Crystal & System & Functional & Remark & Internuclear separation of the bonded O–O pair [Å] & Maximum harmonic wavenumber ν̃_max of the defect atoms, host held fixed [1/cm] & Average Bader charge of those O atoms [e] \\
\hline
an interstitial O2 molecule in amorphous In-Zn oxide (In:Zn = 5:1) & charge -1, as a superoxide ion, with O bonded to In at 2.40 Å, In at 2.47 Å, and O bonded to In at 2.39 Å & r2SCAN & a learned potential made the glass & 1.326 & 1158 & -0.43 \\
molecular O2 interstitial defect in a-InGaZnO4 cooled at a rate of 270 K ps⁻¹ & charge -1, as a superoxide ion, with O bonded to In at 2.25 Å, and O bonded to Zn at 2.19 Å, Zn at 2.42 Å & r2SCAN & a learned potential made the glass & 1.329 & 1167 & -0.39 \\
O2 molecule at an interstitial site in amorphous InGaZnO with an In:Ga:Zn ratio of 4:1:1 & charge -1, as a superoxide ion, with O bonded to Zn at 2.09 Å, In at 2.35 Å, and O bonded to Ga at 1.96 Å, In at 2.46 Å & r2SCAN & a learned potential made the glass & 1.337 & 1091 & -0.43 \\
amorphous indium gallium oxide (In:Ga = 3:1) with self-trapped holes forming a peroxide defect of charge +2 & charge +2, as a peroxide ion, with O bonded to In at 2.12 Å, In at 2.14 Å, and O bonded to In at 2.16 Å, In at 2.20 Å, In at 2.63 Å & r2SCAN & a learned potential made the glass & 1.514 & 845 & -0.72 \\
molecular O2 interstitial defect in a-Ga2O3 & charge -2, as a peroxide ion, with O bonded to Ga at 1.89 Å, Ga at 2.32 Å, and O bonded to Ga at 1.95 Å, Ga at 2.11 Å & r2SCAN & a learned potential made the glass & 1.483 & 880 & -0.70 \\
molecular O2 interstitial defect in a-In2O3 & charge -2, as a peroxide ion, with O bonded to In at 2.27 Å, In at 2.33 Å, In at 2.49 Å, and O bonded to In at 2.21 Å, In at 2.22 Å & r2SCAN & a learned potential made the glass & 1.528 & 799 & -0.76 \\
O2 molecule at an interstitial site in amorphous InGaZnO with an In:Ga:Zn ratio of 3:2:1 & charge 0, as a triplet O2 molecule, with O bonded to no metal, and O bonded to In at 2.58 Å & r2SCAN & a learned potential made the glass & 1.217 & 1476 & -0.10 \\
O2 molecule at an interstitial site in amorphous InGaZnO with an In:Ga:Zn ratio of 3:1:2 & charge 0, as a triplet O2 molecule, with O bonded to In at 2.64 Å, and O bonded to In at 2.53 Å, In at 2.59 Å & r2SCAN & a learned potential made the glass & 1.226 & 1422 & -0.15 \\